Relaxed structures from a DFT study of interstitial Zn at the Al core of the 30° Shockley partial in AlP (F-43m)

They can include metastable forms and reference structures, such as a clean host or a free molecule. Learned potentials proposed many of the starting structures, and made any amorphous part.

The defect in the dipole's cell (Al288P288Zn, charge +2), relaxed in r2SCAN:
577
Lattice="20.7067 -18.9869 0.9243 19.6401 18.9869 -0.847 0 0 15.4947" pbc="T T T"
P 12.066 9.079 -0.368
Al 14.318 9.863 -0.257
Al 27.741 9.869 -0.306
P 16.599 5.921 -0.205
P 23.321 5.912 -0.17
Al 18.839 6.702 -0.171
Al 25.545 6.705 -0.219
P 18.815 9.072 -0.189
P 25.519 9.069 -0.229
Al 21.051 9.858 -0.182
P 14.343 12.244 -0.237
P 21.055 12.229 -0.151
Al 16.596 13.024 -0.161
Al 23.286 13.017 -0.178
P 21.16 2.751 -0.089
Al 23.382 3.545 -0.107
P 16.657 15.4 -0.075
P 23.308 15.388 -0.107
Al 18.91 16.205 -0.054
Al 14.693 0.401 0.035
Al 21.279 0.384 0.03
P 12.531 -0.446 0.123
Al 25.93 -2.78 0.219
P 30.571 -3.478 0.344
Al 12.556 -2.82 0.268
Al 10.36 -6.078 0.444
Al 30.542 -5.888 0.448
P 10.396 -3.754 0.448
Al 31.137 0.608 0.517
P 8.102 -6.765 0.568
Al 5.882 -2.794 0.677
Al 32.86 -2.77 0.758
P 5.931 -0.411 0.807
Al 3.775 0.428 0.91
P 39.79 -0.404 1.012
Al 37.57 0.396 1.072
P 33.142 -0.423 1.171
P 4.088 2.782 1.152
Al 6.365 3.55 1.218
P 6.42 5.923 1.319
Al 33.359 3.612 1.396
P 33.353 5.968 1.444
P 31.121 2.875 1.547
Al 8.681 6.681 1.494
Al 10.941 9.891 1.547
P 9.252 -0.594 1.607
P 11.028 2.713 1.602
P 13.214 5.916 1.642
Al 28.878 6.768 1.61
P 28.871 9.12 1.619
Al 13.268 3.544 1.716
P 26.677 5.919 1.708
Al 15.461 6.703 1.718
P 15.448 9.077 1.691
Al 17.693 9.86 1.745
Al 24.401 9.857 1.715
P 24.397 12.224 1.742
P 29.122 -0.401 1.776
P 17.797 2.758 1.822
P 24.52 2.753 1.832
Al 20.03 3.545 1.836
Al 26.736 3.55 1.763
P 19.965 5.913 1.773
Al 22.197 6.701 1.765
P 22.17 9.07 1.751
P 17.71 12.234 1.775
Al 19.95 13.025 1.794
P 20.003 15.399 1.873
Al 22.24 16.204 1.854
P 15.723 -0.4 2.025
P 22.421 -0.411 1.976
Al 11.357 0.384 1.976
Al 17.944 0.394 1.98
Al 24.635 0.387 1.958
P 18.079 -16.217 2.115
Al 20.323 -15.416 2.078
P 20.326 -3.563 2.101
Al 15.852 -2.768 2.129
Al 22.557 -2.778 2.107
P 20.39 -13.045 2.158
Al 22.634 -12.255 2.167
Al 15.945 -12.236 2.215
P 15.942 -9.871 2.243
P 22.658 -9.881 2.196
Al 18.176 -9.086 2.199
Al 24.903 -9.096 2.239
P 18.151 -6.717 2.183
P 24.9 -6.718 2.211
Al 20.385 -5.932 2.167
P 13.635 -3.572 2.226
P 27.116 -3.543 2.185
Al 29.367 -2.75 2.222
Al 13.677 -5.941 2.264
Al 27.145 -5.927 2.278
Al 9.224 -2.898 2.299
P 29.408 -9.913 2.376
Al 11.47 -9.103 2.374
P 11.456 -6.745 2.405
P 31.667 -6.697 2.42
Al 6.981 -5.979 2.513
Al 33.929 -5.949 2.619
P 6.998 -3.615 2.563
Al 7.241 0.395 2.617
P 33.982 -3.568 2.705
Al 36.254 -2.784 2.793
P 2.748 -0.407 2.856
Al 0.541 0.404 2.905
Zn 30.735 0.909 2.936
P 36.446 -0.41 2.998
Al 34.245 0.41 3.13
P 7.543 2.716 3.139
P 34.389 2.783 3.329
Al 32.252 6.751 3.404
Al 9.825 3.459 3.475
P 9.818 5.854 3.458
P 30.013 6.003 3.522
P 12.065 9.077 3.504
Al 30.046 3.657 3.603
Al 12.062 6.687 3.557
Al 25.551 6.71 3.646
P 25.527 9.078 3.641
Al 14.318 9.858 3.618
Al 27.748 9.89 3.564
P 14.342 12.238 3.638
P 14.404 2.752 3.69
P 27.873 2.751 3.699
Al 16.652 3.543 3.738
P 16.592 5.913 3.669
P 23.326 5.916 3.7
Al 18.834 6.701 3.701
P 18.815 9.073 3.684
Al 21.053 9.863 3.69
P 21.066 12.236 3.721
Al 16.593 13.02 3.714
Al 23.3 13.03 3.693
Al 28.036 0.377 3.843
P 21.168 2.755 3.78
Al 23.39 3.549 3.758
P 16.65 15.396 3.799
P 23.356 15.407 3.764
Al 18.901 16.199 3.821
P 19.089 -0.405 3.911
P 25.802 -0.406 3.895
Al 14.536 0.392 3.926
Al 21.303 0.388 3.899
P 21.432 -16.211 4.007
Al 23.682 -15.414 4.019
Al 19.203 -2.772 4.029
P 12.277 -0.41 4.041
Al 16.988 -15.411 4.072
P 17.043 -13.039 4.14
P 23.752 -13.042 4.106
Al 19.281 -12.247 4.103
P 19.292 -9.876 4.132
Al 21.532 -9.089 4.129
P 21.516 -6.717 4.11
Al 17.035 -5.932 4.122
Al 23.757 -5.936 4.134
P 16.98 -3.564 4.06
P 23.708 -3.563 4.06
Al 12.491 -2.774 4.146
Al 25.946 -2.772 4.093
Al 26.003 -12.259 4.171
P 26.035 -9.88 4.188
Al 14.832 -9.088 4.191
P 14.808 -6.725 4.184
P 28.299 -6.701 4.239
P 30.569 -3.456 4.24
P 12.605 -9.885 4.277
Al 28.286 -9.095 4.289
Al 10.306 -5.915 4.325
Al 30.543 -5.873 4.327
P 10.257 -3.51 4.336
P 8.095 -6.735 4.44
Al 5.957 -2.791 4.544
Al 32.859 -2.763 4.645
P 6.223 -0.415 4.634
Al 3.958 0.395 4.759
P 39.763 -0.412 4.893
Al 37.563 0.4 4.95
P 4.118 2.764 5.016
P 33.166 -0.418 5.074
Al 6.383 3.539 5.074
Al 31.104 0.684 5.241
P 6.428 5.916 5.181
Al 33.37 3.664 5.305
P 33.37 6.01 5.334
Al 8.684 6.682 5.36
Al 10.941 9.89 5.418
P 10.984 2.683 5.501
P 13.202 5.897 5.519
Al 28.881 6.767 5.472
P 28.871 9.119 5.482
P 31.147 2.996 5.575
Al 13.244 3.519 5.599
Al 26.725 3.557 5.625
P 19.965 5.914 5.642
P 26.676 5.924 5.575
Al 15.454 6.693 5.592
Al 22.195 6.702 5.632
P 15.444 9.069 5.565
P 22.169 9.069 5.622
Al 17.691 9.856 5.618
Al 24.398 9.855 5.583
P 17.71 12.231 5.648
P 24.392 12.22 5.618
P 17.799 2.759 5.688
P 24.515 2.753 5.698
Al 20.029 3.547 5.7
Al 19.952 13.024 5.665
P 20.007 15.399 5.741
Al 22.245 16.208 5.715
P 15.735 -0.407 5.833
P 22.431 -0.408 5.848
Al 17.949 0.393 5.817
Al 24.651 0.387 5.815
P 29.115 -0.396 5.871
P 18.089 -16.214 5.989
Al 20.328 -15.411 5.953
P 20.391 -13.04 6.032
Al 22.633 -12.247 6.042
Al 20.39 -5.928 6.043
P 20.331 -3.558 5.979
Al 15.851 -2.773 5.983
Al 22.563 -2.775 5.979
Al 15.961 -12.215 6.094
P 15.95 -9.855 6.124
P 22.657 -9.875 6.069
Al 18.184 -9.076 6.075
Al 24.902 -9.095 6.114
P 18.155 -6.709 6.062
P 24.898 -6.718 6.086
Al 13.68 -5.947 6.119
P 13.635 -3.58 6.056
P 27.11 -3.551 6.064
Al 29.354 -2.748 6.129
Al 11.235 0.373 6.061
P 29.409 -9.913 6.247
Al 11.47 -9.108 6.211
P 11.457 -6.751 6.207
Al 27.142 -5.932 6.153
P 31.667 -6.7 6.292
Al 6.976 -5.987 6.398
Al 9.197 -2.892 6.399
Al 33.931 -5.956 6.495
P 6.976 -3.628 6.476
P 33.986 -3.576 6.58
Al 36.26 -2.792 6.673
P 2.771 -0.4 6.665
Al 0.556 0.403 6.745
Al 7.119 0.417 6.706
P 36.479 -0.421 6.892
Al 34.301 0.423 6.971
P 7.504 2.752 7.034
P 9.206 -0.584 7.078
P 34.434 2.787 7.198
P 9.81 5.867 7.333
Al 32.239 6.787 7.283
Al 9.801 3.478 7.362
P 29.991 6.058 7.421
Al 12.06 6.689 7.43
P 12.066 9.078 7.377
Al 27.739 9.875 7.433
Al 29.979 3.725 7.459
P 16.599 5.92 7.542
Al 25.54 6.711 7.513
P 25.517 9.074 7.511
Al 14.319 9.858 7.493
P 14.345 12.239 7.515
P 14.429 2.756 7.56
P 21.153 2.752 7.648
P 27.827 2.792 7.583
Al 23.373 3.548 7.622
Al 16.665 3.554 7.608
P 23.317 5.915 7.569
Al 18.839 6.702 7.573
P 18.816 9.071 7.557
Al 21.052 9.857 7.563
P 21.056 12.228 7.595
Al 16.598 13.02 7.589
Al 23.287 13.016 7.567
P 23.31 15.387 7.639
Al 27.94 0.428 7.731
P 16.661 15.396 7.676
Al 18.916 16.201 7.696
P 19.05 -0.402 7.782
P 25.753 -0.407 7.787
Al 14.692 0.402 7.78
Al 21.274 0.385 7.76
P 21.441 -16.212 7.876
Al 23.692 -15.416 7.882
P 16.961 -3.555 7.935
P 23.705 -3.563 7.936
Al 19.189 -2.769 7.9
P 12.531 -0.446 7.869
Al 17.02 -15.403 7.951
P 17.053 -13.034 8.017
P 23.755 -13.045 7.972
Al 26.008 -12.271 8.039
Al 19.288 -12.243 7.98
P 19.297 -9.874 8.007
Al 21.535 -9.089 8.005
P 21.518 -6.717 7.985
Al 17.025 -5.924 7.996
Al 23.757 -5.936 8.009
Al 12.556 -2.819 8.014
Al 25.941 -2.775 7.969
P 26.034 -9.889 8.06
Al 14.823 -9.073 8.067
P 14.793 -6.709 8.061
P 28.293 -6.712 8.114
P 30.563 -3.494 8.119
P 12.585 -9.843 8.155
Al 28.284 -9.105 8.163
Al 10.36 -6.077 8.19
Al 30.54 -5.901 8.206
P 10.396 -3.753 8.194
P 8.101 -6.76 8.31
Al 5.884 -2.794 8.423
Al 32.84 -2.792 8.506
P 5.934 -0.412 8.555
Al 3.779 0.427 8.66
P 33.079 -0.407 8.845
P 39.807 -0.409 8.768
Al 37.595 0.399 8.833
P 4.089 2.782 8.9
Al 6.365 3.549 8.965
Al 33.373 3.648 9.145
P 6.42 5.921 9.067
P 33.358 5.994 9.194
Al 8.681 6.678 9.241
Al 31.089 0.654 9.26
P 11.029 2.713 9.349
Al 10.942 9.881 9.295
P 9.253 -0.594 9.354
P 31.13 2.938 9.351
P 13.214 5.915 9.389
Al 28.857 6.805 9.359
P 15.449 9.074 9.44
P 28.863 9.149 9.367
Al 13.269 3.543 9.463
Al 26.679 3.587 9.499
P 19.964 5.913 9.518
P 26.657 5.949 9.452
Al 15.463 6.7 9.466
Al 22.195 6.702 9.508
P 22.17 9.07 9.497
Al 17.695 9.857 9.493
Al 24.4 9.858 9.459
P 17.713 12.23 9.523
P 24.397 12.225 9.488
Al 19.954 13.022 9.542
P 17.794 2.758 9.567
P 24.482 2.761 9.569
Al 20.027 3.545 9.578
P 20.008 15.395 9.622
Al 22.245 16.201 9.603
P 22.389 -0.414 9.71
P 29.101 -0.402 9.686
Al 11.358 0.384 9.723
Al 17.941 0.394 9.722
Al 24.589 0.394 9.684
Al 20.341 -15.414 9.831
P 20.321 -3.564 9.846
P 15.721 -0.399 9.77
P 18.104 -16.216 9.871
P 20.396 -13.043 9.908
Al 22.639 -12.254 9.916
P 22.658 -9.88 9.944
Al 18.179 -9.081 9.946
P 18.151 -6.715 9.93
Al 20.384 -5.932 9.913
P 27.107 -3.55 9.941
Al 15.851 -2.767 9.875
Al 22.551 -2.779 9.85
Al 15.953 -12.224 9.964
P 15.944 -9.862 9.99
Al 24.903 -9.098 9.987
P 24.896 -6.72 9.96
Al 13.677 -5.938 10.012
Al 27.141 -5.935 10.029
P 13.634 -3.569 9.973
Al 9.225 -2.898 10.046
Al 29.357 -2.773 10.001
P 29.408 -9.917 10.124
Al 11.468 -9.095 10.123
P 11.455 -6.739 10.153
P 31.669 -6.711 10.17
Al 6.982 -5.978 10.259
P 6.999 -3.615 10.31
Al 33.927 -5.949 10.366
Al 7.243 0.394 10.366
P 33.975 -3.563 10.451
Al 36.25 -2.789 10.538
P 2.756 -0.41 10.607
P 36.417 -0.41 10.733
Al 0.551 0.403 10.658
Al 34.22 0.429 10.832
P 7.543 2.715 10.887
P 34.403 2.791 11.062
Al 9.825 3.458 11.223
P 9.819 5.853 11.206
Al 32.239 6.753 11.154
Al 29.953 3.693 11.275
P 29.988 6.031 11.264
Al 12.064 6.683 11.305
P 12.067 9.072 11.253
Al 27.743 9.901 11.318
P 14.405 2.752 11.439
P 27.795 2.791 11.426
P 16.594 5.912 11.418
P 23.318 5.921 11.448
Al 18.836 6.698 11.45
Al 25.538 6.724 11.398
P 18.817 9.07 11.433
P 25.522 9.088 11.391
Al 14.318 9.858 11.365
Al 21.055 9.86 11.439
P 14.342 12.24 11.383
Al 23.302 13.028 11.442
Al 27.881 0.431 11.543
P 21.154 2.754 11.527
Al 16.654 3.541 11.487
Al 23.37 3.554 11.506
P 21.068 12.234 11.47
Al 16.594 13.019 11.459
P 16.651 15.395 11.541
P 23.358 15.405 11.513
P 25.703 -0.412 11.626
Al 21.285 0.388 11.641
Al 18.901 16.198 11.566
P 19.076 -0.408 11.656
Al 14.538 0.392 11.675
P 21.439 -16.212 11.761
Al 17 -15.407 11.818
Al 23.687 -15.415 11.77
P 16.976 -3.566 11.808
P 23.692 -3.569 11.807
Al 19.199 -2.775 11.776
Al 25.925 -2.775 11.84
P 12.278 -0.409 11.79
P 17.043 -13.037 11.888
P 23.752 -13.044 11.856
Al 26.003 -12.262 11.919
Al 19.281 -12.247 11.851
P 19.29 -9.877 11.88
P 26.032 -9.885 11.936
Al 14.828 -9.088 11.94
Al 21.53 -9.092 11.877
P 14.805 -6.726 11.932
P 21.51 -6.721 11.858
Al 17.032 -5.933 11.87
Al 23.75 -5.941 11.882
Al 12.492 -2.773 11.894
P 12.6 -9.884 12.026
Al 28.283 -9.104 12.037
P 28.293 -6.712 11.988
P 30.565 -3.495 11.99
Al 10.306 -5.912 12.074
Al 30.54 -5.9 12.077
P 10.257 -3.508 12.084
P 8.093 -6.726 12.191
Al 5.959 -2.793 12.292
Al 32.839 -2.754 12.384
P 6.226 -0.417 12.383
Al 3.962 0.393 12.509
P 39.752 -0.412 12.633
P 33.031 -0.381 12.72
Al 37.548 0.4 12.686
P 4.12 2.762 12.767
Al 6.384 3.538 12.823
P 6.428 5.915 12.929
Al 33.326 3.632 13.023
P 33.354 5.985 13.075
Al 8.685 6.68 13.109
P 10.985 2.683 13.25
P 31.082 2.955 13.155
Al 28.871 6.773 13.225
P 28.868 9.124 13.233
Al 10.943 9.884 13.167
Al 13.245 3.519 13.348
P 13.203 5.897 13.268
P 26.664 5.938 13.326
Al 15.454 6.693 13.34
P 15.445 9.07 13.312
Al 24.398 9.855 13.339
P 28.98 -0.436 13.427
P 17.8 2.757 13.44
P 24.492 2.756 13.448
Al 26.694 3.574 13.377
P 19.965 5.913 13.394
Al 22.196 6.701 13.387
P 22.169 9.068 13.374
Al 17.691 9.857 13.366
P 17.71 12.232 13.395
P 24.392 12.22 13.37
Al 19.952 13.024 13.412
Al 31.045 0.648 13.498
Al 20.031 3.545 13.456
P 20.006 15.399 13.487
Al 22.244 16.208 13.462
P 15.736 -0.407 13.583
P 22.395 -0.414 13.595
Al 17.95 0.392 13.57
Al 24.6 0.389 13.564
P 18.084 -16.217 13.737
Al 20.324 -15.414 13.703
P 20.321 -3.565 13.727
Al 15.851 -2.774 13.732
Al 22.551 -2.781 13.728
P 20.387 -13.044 13.781
Al 22.629 -12.251 13.79
Al 15.946 -12.229 13.84
P 22.652 -9.88 13.817
Al 18.176 -9.084 13.823
P 18.149 -6.716 13.81
P 24.889 -6.727 13.833
Al 20.383 -5.934 13.791
P 13.635 -3.581 13.805
P 27.086 -3.567 13.808
Al 29.322 -2.762 13.843
Al 11.236 0.374 13.809
P 15.942 -9.866 13.871
Al 24.898 -9.101 13.862
Al 13.68 -5.948 13.868
Al 27.132 -5.944 13.901
P 29.41 -9.916 13.995
Al 11.468 -9.108 13.962
P 11.457 -6.752 13.957
P 31.671 -6.709 14.041
Al 9.197 -2.892 14.148
Al 6.976 -5.987 14.152
Al 33.929 -5.947 14.236
P 6.976 -3.628 14.226
P 33.982 -3.565 14.314
Al 36.258 -2.79 14.411
P 2.765 -0.4 14.41
Al 0.547 0.402 14.487
Al 7.119 0.417 14.454
P 36.449 -0.419 14.61
Al 34.24 0.365 14.693
P 9.207 -0.584 14.826
P 7.505 2.752 14.783
P 34.386 2.749 14.922
Al 32.237 6.771 15.028
Al 9.802 3.478 15.111
Al 29.99 3.683 15.125
P 9.811 5.868 15.082
P 29.995 6.025 15.151
Al 12.06 6.69 15.179
P 14.429 2.755 15.309
P 27.831 2.769 15.298
Al 27.902 0.398 15.361
Al 16.665 3.554 15.358
P 19.054 -0.403 15.538
P 25.719 -0.418 15.513
P 21.436 -16.214 15.625
Al 23.689 -15.417 15.63
Al 16.979 -15.422 15.687
P 23.753 -13.046 15.72
Al 19.276 -12.253 15.726
P 21.512 -6.723 15.733
Al 17.023 -5.927 15.745
P 16.961 -3.558 15.684
P 23.696 -3.571 15.683
Al 19.189 -2.77 15.651
P 17.038 -13.049 15.761
Al 26.007 -12.271 15.786
P 19.29 -9.882 15.754
P 26.035 -9.889 15.807
Al 14.82 -9.08 15.815
Al 21.529 -9.095 15.753
P 14.791 -6.714 15.809
Al 23.752 -5.942 15.757
P 12.584 -9.856 15.902
Al 28.285 -9.103 15.91
P 28.296 -6.709 15.859
